| Formula | System | Theory | Remark | Isotropic ²³Na hyperfine coupling a [MHz] | Axial ²³Na hyperfine coupling b (A∥ = a + 2b) [MHz] |
|---|---|---|---|---|---|
| aluminium nitride (AlN) | Na substitutional on Al, charge +2, spin 1, about C3v symmetry, nucleus: Na with 4 N at 2.21 to 2.28 Å, part of the defect, 2.21 Å from the atom with the most spin | DD-PBE0 on HSE06 geometries | the ground state is unsure; may be spin-contaminated; the isotropic part lacks core polarization | 65.7 | -10.7 |